Calculated properties

compound, theory, remark, enthalpy of the singlet transition state relative to the separated reactants at 298 K [kJ/mol]
vapor-phase conversion of SiBr₄ and SiH₃N(CH₃)₂ into SiBr₃N(CH₃)₂ and SiH₃Br by exchange of ligands, PW6B95-D3(BJ)//ωB97X-D3(BJ), "not checked against measurements; part of the path wasn't followed, so the barrier may be higher", 65.1